Calculated properties

| crystal | space group | theory | calculated bandgap [eV] |
|---|---|---|---|
| InGaSbAs | P3m1, no. 156 | r²SCAN+rVV10 | 0.2 |